{"compound": "V3Mo4", "space_group": "R-3", "system": "neutral vanadium vacancy defect (Va_{V}), simulation box of 28 atoms", "method": "SG4", "density of states N(E) averaged over approximately EF ± 0.4 eV [states/eV per atom]": 0.841}
{"compound": "Co3Rh2PtNi2", "space_group": "Cm", "method": "r2SCAN meta-GGA", "density of states N(E) averaged over approximately EF ± 0.4 eV [states/eV per atom]": 0.938, "spin polarisation in the vicinity of the Fermi level [%]": -59.01, "maximum spin magnetic moment on a single atom [Bohr magnetons]": 2.133, "formation energy referenced to the Cm phases of Co5PtNi2 and Rh5PtNi2 [meV/atom]": -9.523}
{"compound": "Zr3SnN", "space_group": "Cmcm", "system": "titanium substitutional on tin (TiSn), 1 out of 6", "method": "DFT (PBEsol)", "density of states N(E) averaged over approximately EF ± 0.4 eV [states/eV per atom]": 0.599}
{"compound": "Ti2Si3Nb2C7", "space_group": "Cm", "system": "tungsten substitutional on niobium (WNb) (site 2 of 2), 1 out of 6", "method": "r2SCAN meta-GGA", "density of states N(E) averaged over approximately EF ± 0.4 eV [states/eV per atom]": 0.291}
{"compound": "CaYPd6", "space_group": "P4/mmm", "system": "neutral Pd vacancy (next to 8 Pd and 4 Y), 32-atom cell", "method": "r²SCAN+SOC", "density of states N(E) averaged over approximately EF ± 0.4 eV [states/eV per atom]": 0.603}
{"compound": "Ca8As5S", "space_group": "I-4", "system": "tin substitutional on arsenic (SnAs) (site 2 of 2), 1 out of 10", "method": "SOGGA11", "density of states N(E) averaged over approximately EF ± 0.4 eV [states/eV per atom]": 0.122}
{"compound": "Hf6O", "space_group": "C2/m", "system": "S substituting for O, 1 in 4", "method": "r2SCAN meta-GGA", "density of states N(E) averaged over approximately EF ± 0.4 eV [states/eV per atom]": 0.575}
{"compound": "tungsten diarsenide (WAs2)", "space_group": "C2/m", "method": "MS2", "density of states N(E) averaged over approximately EF ± 0.4 eV [states/eV per atom]": 0.397}